{"formula": "tetragonal Ca2SrBN3", "sg": "#123", "xc": "HSE06 + spin-orbit coupling", "intrinsic σ/τ at 600 K [×10¹⁸ per Ω m s]": 0.0011, "intrinsic σ/τ at 900 K [×10¹⁸ per Ω m s]": 0.033}
{"formula": "alpha-NaFeO2-type HfSrN2", "xc": "HSE06 + spin-orbit coupling", "σa/τ (undoped, 600 K) [×10¹⁸ per Ω m s]": 0.00011, "σa/τ (undoped, 900 K) [×10¹⁸ per Ω m s]": 0.0083, "undoped electrical conductivity over relaxation time along the c axis at 600 K [×10¹⁸ per Ω m s]": 8.5e-05, "undoped electrical conductivity over relaxation time along the c axis at 900 K [×10¹⁸ per Ω m s]": 0.0067}
{"formula": "orthorhombic RuBr3", "sg": "#59", "xc": "r2SCAN + spin-orbit coupling", "remark": "The undoped crystal's own electrons and holes change the coefficient by 10 μV/K or more up to 10²⁰ per cm³ at 300 K, up to 10²¹ at 600 K and up to 10²¹ at 900 K, and the second set's often at heavier doping and lower temperature too. Those values, of which some even have their sign reversed, hang on the gap, and on giving electrons and holes the same relaxation time. r2SCAN usually makes a gap too narrow. HSE06 gives these bands a gap of 1.11 eV; The holes are so heavy that they may hop rather than move in bands, which the calculation assumes", "intrinsic σ/τ at 300 K [×10¹⁸ per Ω m s]": 0.41, "intrinsic σ/τ at 600 K [×10¹⁸ per Ω m s]": 3.6, "intrinsic σ/τ at 900 K [×10¹⁸ per Ω m s]": 7.8}
{"formula": "trigonal PrLi3Sb2", "sg": "#164", "xc": "HSE06 hybrid DFT", "σa/τ (undoped, 300 K) [×10¹⁸ per Ω m s]": 0.32, "σa/τ (undoped, 600 K) [×10¹⁸ per Ω m s]": 1.8, "σa/τ (undoped, 900 K) [×10¹⁸ per Ω m s]": 4.4, "undoped electrical conductivity over relaxation time along the c axis at 300 K [×10¹⁸ per Ω m s]": 0.75, "undoped electrical conductivity over relaxation time along the c axis at 600 K [×10¹⁸ per Ω m s]": 3.9, "undoped electrical conductivity over relaxation time along the c axis at 900 K [×10¹⁸ per Ω m s]": 8.0}
{"formula": "tetragonal HgCu2SiS4", "sg": "#121", "xc": "r2SCAN + spin-orbit coupling", "remark": "The undoped crystal's own electrons and holes change the coefficient by 10 μV/K or more up to 10¹⁸ per cm³ at 600 K and up to 10¹⁹ at 900 K, and the second set's often at heavier doping and lower temperature too. Those values, of which some even have their sign reversed, hang on the gap, and on giving electrons and holes the same relaxation time. r2SCAN usually makes a gap too narrow. HSE06 gives these bands a gap of 1.56 eV", "σa/τ (undoped, 600 K) [×10¹⁸ per Ω m s]": 0.011, "σa/τ (undoped, 900 K) [×10¹⁸ per Ω m s]": 0.20, "undoped electrical conductivity over relaxation time along the c axis at 600 K [×10¹⁸ per Ω m s]": 0.0074, "undoped electrical conductivity over relaxation time along the c axis at 900 K [×10¹⁸ per Ω m s]": 0.12}
{"formula": "tetragonal GaPd5As", "sg": "#123", "xc": "r2SCAN + spin-orbit coupling", "remark": "The undoped crystal's own electrons and holes change the coefficient by 10 μV/K or more up to 10²⁰ per cm³ at 300 K, up to 10²¹ at 600 K and up to 10²¹ at 900 K, and the second set's often at heavier doping and lower temperature too. Those values hang on the overlap, and on giving electrons and holes the same relaxation time. r2SCAN can close a real gap", "intrinsic σ/τ at 300 K [×10¹⁸ per Ω m s]": 190, "intrinsic σ/τ at 600 K [×10¹⁸ per Ω m s]": 200, "intrinsic σ/τ at 900 K [×10¹⁸ per Ω m s]": 200}
{"formula": "Hg2ZnO3", "sg": "Cmc21", "xc": "r2SCAN + spin-orbit coupling", "remark": "The undoped crystal's own electrons and holes change the coefficient by 10 μV/K or more up to 10²⁰ per cm³ at 300 K, up to 10²⁰ at 600 K and up to 10²¹ at 900 K, and the second set's often at heavier doping and lower temperature too. Those values, of which some even have their sign reversed, hang on the gap, and on giving electrons and holes the same relaxation time. r2SCAN usually makes a gap too narrow. HSE06 gives these bands a gap of 0.08 eV", "σa/τ (undoped, 300 K) [×10¹⁸ per Ω m s]": 1.3, "σa/τ (undoped, 600 K) [×10¹⁸ per Ω m s]": 4.6, "σa/τ (undoped, 900 K) [×10¹⁸ per Ω m s]": 8.5, "conductivity-to-relaxation-time ratio (undoped, b direction, 300 K) [×10¹⁸ per Ω m s]": 0.93, "conductivity-to-relaxation-time ratio (undoped, b direction, 600 K) [×10¹⁸ per Ω m s]": 4.0, "conductivity-to-relaxation-time ratio (undoped, b direction, 900 K) [×10¹⁸ per Ω m s]": 7.9}
{"formula": "rhombohedral AuBiSeS", "sg": "#160", "xc": "HSE06 + spin-orbit coupling", "σa/τ (undoped, 600 K) [×10¹⁸ per Ω m s]": 0.012, "σa/τ (undoped, 900 K) [×10¹⁸ per Ω m s]": 0.21, "undoped electrical conductivity over relaxation time along the c axis at 600 K [×10¹⁸ per Ω m s]": 0.0067, "undoped electrical conductivity over relaxation time along the c axis at 900 K [×10¹⁸ per Ω m s]": 0.12}
{"formula": "orthorhombic Au7Rb3", "sg": "#65", "xc": "r2SCAN + spin-orbit coupling", "remark": "The undoped crystal's own electrons and holes change the coefficient by 10 μV/K or more up to 10²¹ per cm³ at 300 K, up to 10²¹ at 600 K and up to 10²¹ at 900 K, and the second set's often at heavier doping and lower temperature too. Those values, of which some even have their sign reversed, hang on the overlap, and on giving electrons and holes the same relaxation time. r2SCAN can close a real gap. HSE06 gives these bands no gap", "σa/τ (undoped, 300 K) [×10¹⁸ per Ω m s]": 98, "σa/τ (undoped, 600 K) [×10¹⁸ per Ω m s]": 99, "σa/τ (undoped, 900 K) [×10¹⁸ per Ω m s]": 100, "conductivity-to-relaxation-time ratio (undoped, b direction, 300 K) [×10¹⁸ per Ω m s]": 130, "conductivity-to-relaxation-time ratio (undoped, b direction, 600 K) [×10¹⁸ per Ω m s]": 130, "conductivity-to-relaxation-time ratio (undoped, b direction, 900 K) [×10¹⁸ per Ω m s]": 140}
{"formula": "tetragonal AgBO2", "sg": "#122", "xc": "r2SCAN + spin-orbit coupling", "intrinsic σ/τ at 900 K [×10¹⁸ per Ω m s]": 0.00055}
{"formula": "monoclinic AuAgBaGeSe4", "sg": "#5", "xc": "HSE06 + spin-orbit coupling", "intrinsic σ/τ at 600 K [×10¹⁸ per Ω m s]": 0.0010, "intrinsic σ/τ at 900 K [×10¹⁸ per Ω m s]": 0.026}
{"formula": "rhombohedral SmKTe2", "sg": "#166", "xc": "HSE06 hybrid DFT", "intrinsic σ/τ at 900 K [×10¹⁸ per Ω m s]": 0.00011}